r2SCAN+rVV10 run on AlEt3 adsorbed on bare β-Si3N4(0001), associative (non-dissociative) adsorption at 0.67 nm⁻² (remark: the surface is metastable, as it has a lower form; at best metastable, as a reacted form is lower in r2SCAN+rVV10) finished: shortest interfacial C-Si bond, adsorbate C to substrate Si = 1.90 Å, shortest interfacial Al-N bond, adsorbate Al to substrate N = 1.86 Å, largest Δr(Al–C) upon adsorption = 0.324 Å, largest Δr(C–H) upon adsorption = 0.069 Å, largest adsorption-induced change in C-C bond length = -0.022 Å
rev-vdW-DF2 run on CH2CHCH2 adsorbed on Si-terminated IrSi(011) (axes b < a < c) precovered with 15.3 Si per nm², cell cross-section 1.57 nm^2 (remark: the surface itself rearranges; an adsorbed state may be short-lived; the layer is metastable) finished: nearest-neighbour C_ads–Si_surf distance = 1.94 Å, length of the C–H bond in the adsorbed state = 1.10 Å, d_C–C of the adsorbed species = 1.57 Å
rev-vdW-DF2 run on CH3N(CH3)CH2CH(ads) on CoSi2(110) with Co/Si termination finished: nearest-neighbour C_ads–Si_surf distance = 1.92 Å, nearest-neighbour N_ads–Co_surf distance = 2.19 Å, d_C–C of the adsorbed species = 1.52 Å, longest carbon-nitrogen bond length in the adsorbate = 1.51 Å
rev-vdW-DF2 run on cyclo[CCHCHCHCH] adsorbed on Ni-terminated δ-Ni2Si(100) (axes b < a < c) precovered with 15.3 Si per nm², 1.05 nm² cell finished: nearest-neighbour C_ads–Si_surf distance = 1.88 Å, max. C-C bond length (adsorbate) = 1.50 Å, longest carbon-hydrogen bond length in the adsorbate = 1.10 Å
rev-vdW-DF2 run on CH3 on Co/Si-terminated CoSi(100) at a CH3 precoverage of 6.8 per nm², cell cross-section 1.17 nm^2 (remark: the layer rearranges into a higher form than its reference, and a lower one may exist) finished: nearest-neighbour C_ads–Si_surf distance = 1.95 Å, nearest-neighbour C_ads–Co_surf distance = 2.23 Å, nearest-neighbour H_ads–Co_surf distance = 1.77 Å, longest carbon-hydrogen bond length in the adsorbate = 1.15 Å